Computed values

Q: What does rVV10 give for a sheet of HfZrS2Se2 [C2/m] (2 layers)?
A: The cleavage energy is 0.39 J/m².

Task: estimate the HSE06 result for LiAl5S4Se4 [P-42m].
Answer: calculated band gap 3.52 eV

Task: estimate the r2SCAN result for Br$_{\mathrm{S}}$ in CrAg$_{3}$S$_{4}$ [I$\bar{4}$2m] (1/16 substitution) (remark: doubtful: it includes the strain energy of another functional's geometry).
Answer: substitution energy -0.70 eV

Q: What does HSE06 give for Sr$_{\mathrm{Ti}}$ (11-fold site) in ω-Ti (1/36 substitution)?
A: The substitution energy is 3.96 eV.

Task: estimate the HSE06 result for Cs3H2F [Immm].
Answer: lattice constant a 4.420 Å, lattice constant b 6.271 Å, lattice constant c 13.32 Å, density 3.774 g/cm³, mean distance to the nearest neighbour 3.097 Å and mean distance from Cs to its 6 nearest neighbours 3.135 Å

Task: estimate the r2SCAN result for ordered Hf$_{0.5}$Ti$_{0.5}$NiSi$_{4}$ [P1].
Answer: lattice constant a 3.602 Å, lattice constant b 7.043 Å and lattice constant c 7.285 Å

Task: estimate the r2SCAN+SOC result for neutral Pt$_{\mathrm{Se}}$ in Ti$_{3}$PtSe$_{6}$ [R$\bar{3}$] (30-atom host supercell) (remark: doubtful: the average over energy may be far from the value at the Fermi level itself, and can even change the other way).
Answer: density of states within about 0.4 eV of the Fermi level 0.506 states/eV per atom

Q: What does BEEF-vdW give for the (100) surface of V5GaAl2 [I4/mmm] (5.5 Å film)?
A: The work function is 4.63 eV.